Computed values

We ran DFT-HSE06 on CaMg$_{2}$(PO$_{4}$)$_{2}$ (P$\bar{3}$) and found that its calculated E$_{g}$ is 6.82 eV.
When Nd$_{2}$NiRh$_{3}$Ge$_{4}$ (P$\bar{4}$m2) is calculated with r2SCAN with the coupling to phonons, the electronic specific heat coefficient γ calculated with r2SCAN is 34.28 mJ/(mol K²).
We ran DFT-PBEsol on a (11$\bar{2}$6) slab of CdGa$_{2}$O$_{4}$ (R3m) (remark: may be polar) and found that its surface formation energy is 0.85 J m-2.
When AlCrP$_{2}$O$_{2}$N$_{4}$ (Pmc2$_{1}$) (temperature: 300, grain: 20) is calculated with DFT-r2SCAN, the four-phonon (4ph) share of scattering among the phonons responsible for heat transport at room temperature from the Peierls–Boltzmann equation in r2SCAN is 1.9 % and the κ-weighted median phonon MFP (r2SCAN, BTE, 300 K) is 134.1 nm.
When ZrNbC (P4/nmm) is calculated with DFT-PBEsol, the net spin moment is 0.00 μB/atom.
When Ca$_{3}$Ga$_{2}$Si$_{3}$O$_{12}$ garnet is calculated with DD-r2SCANH with spin-orbit coupling, the bandgap difference (lowest direct − fundamental, DD-r2SCANH) is 0.00 eV.
We ran DFT-r2SCAN on CaB6O4N4 (C2/c) (temperature: 300) and found that its κ$_{L}$ along the highest-κ direction at room temperature (r2SCAN, BTE) is 19.55 W/mK, its mean κ$_{lat}$ at room temperature with no phonon–isotope scattering (r2SCAN phonon BTE) is 11.71 W/mK, its four-phonon (4ph) share of scattering among the phonons responsible for heat transport at room temperature from the Peierls–Boltzmann equation in r2SCAN is 13.3 %, its κ-weighted median phonon MFP (r2SCAN, BTE, 300 K) is 13.3 nm, its phononic thermal conductivity κ$_{ph}$ parallel to the crystallographic a axis at room temperature from the BTE at the r2SCAN level is 6.82 W/mK and its κ$_{lat}$,b (300 K, BTE, r2SCAN) is 19.55 W/mK.
When Nb$_{3}$C$_{2}$N (P$\bar{3}$m1) is calculated with DFT-r2SCAN, the density is 7.90 g/cm^3, the formation energy with respect to competing phases is 71 meV/atom, the cohesive energy (E$_{coh}$) is 7.36 eV/atom and the density of states at the Fermi level is 0.38 per eV per atom.
When CuW$_{2}$N$_{3}$ (P$\bar{6}$m2) is calculated with DFT-r2SCAN, the ΔE$_{f}$ is -0.41 eV/atom.
We ran DFT-r2SCAN on KNb(BO$_{3}$)$_{2}$ (R$\bar{3}$) and found that its ΔE$_{f}$ is -2.68 eV/atom.
When ScAl(BO$_{3}$)$_{2}$ (R$\bar{3}$) (temperature: 300, grain: 20) is calculated with DFT-r2SCAN, the lattice contribution to the c-axis thermal conductivity at room temperature from Boltzmann transport theory at the r2SCAN level is 18.85 W/mK.
We ran DFT-r2SCAN on Sr2Bi2MgTi3O12 (C2) and found that its average volume per atom is 12.3 Å³ per atom.
We ran DFT-r2SCAN on In3S4 (C2/m) (spin-orbit: if heavy) and found that its ω$_{log}$ (r2SCAN, with any SOC correction) is 14.7 meV, its r2SCAN London penetration depth λ$_{L}$ in the clean limit, including any SOC correction is 76 nm, its ξ$_{clean}$ (r²SCAN, incl. spin-orbit coupling correction, if any) is 213 nm, its spread of the SC gap Δ(k) over the FS (r2SCAN, incl. any SOC correction) is 29 % and its λ⟨ω²⟩ (r2SCAN, with any SOC correction) is 210 meV².
We ran r2SCAN+U on CuMg$_{5}$O$_{6}$ (Pmma) and found that its average volume per atom is 9.3 Å³ per atom.
We ran DFT-r2SCAN on MgSb2Se2S2 (Pnma) and found that its density is 4.53 g/cm^3, its formation energy with respect to competing phases is 38 meV/atom and its cohesive energy (E$_{coh}$) is 3.19 eV/atom.
We ran phonons at Γ and the response to a field (r2SCAN+rVV10) on MgZn$_{3}$Te$_{4}$ (I$\bar{4}$2m) and found that its total (electronic + ionic) dielectric constant passed to AMSET is 9.5 and its polar phonon effective energy ħω_eff is 27 meV.
We ran r2SCAN+rVV10 on a (10$\bar{1}$) slab of Ba$_{3}$MgTe$_{2}$S$_{3}$ (P2$_{1}$) and found that its surface formation energy is 0.33 J m-2.
When K$_{4}$LiMgTaNiAs$_{4}$ (I222) is calculated with DFT-r2SCAN, the bulk modulus K is 31 GPa.
When a (100) slab of ReRu$_{3}$Si$_{4}$ (Im$\bar{3}$m) is calculated with DFT-r2SCAN, the workfunction is 4.72 eV.
We ran DFT-r2SCAN on Ca$_{2}$Y$_{6}$BiSe$_{7}$ (Fm$\bar{3}$m) and found that its ⟨ε$_{2}$^inter⟩ (λ = 800–2500 nm) is 19.7, its ⟨σ$_{abs}$⟩/V over the 700–1350 nm band for a small sphere in H₂O is 17.9 μm² per μm³ and its ⟨σ$_{abs}$⟩/V over the 400–700 nm band for a small sphere in H₂O is 18.8 μm² per μm³.
We ran DFT-r2SCAN on SrCaTa3NbSi8O28 (P1) and found that its bulk modulus K is 30 GPa.
When CaTiO3 (R-3) is calculated with r2SCAN+U, the calculated smallest direct gap is 4.26 eV. When CaTiO3 (orthorhombic perovskite, Pnma) is measured, the smallest direct gap is 3.5 eV (Gamma-Gamma, approximate).
When V$_{3}$(O$_{2}$)F$_{13}$ (P2$_{1}$/m) (element: O, hole: half) is calculated with r2SCAN, with half a hole, the position of the first maximum of dμ/dE in the HCH O K-edge XAS is 531.2 eV, the photon energy of the first O 1s absorption maximum with half a core electron removed is 533.1 eV, the O 1s X-ray absorption cross section at the lowest-energy peak with half an electron removed from the core level is 2.303 Mb and the energy of the strongest O K-edge peak with a half core hole is 535.3 eV.
We ran DFT-r2SCAN on YThH$_{4}$ (P4/mmm) and found that its ΔE$_{f}$ is -0.69 eV/atom.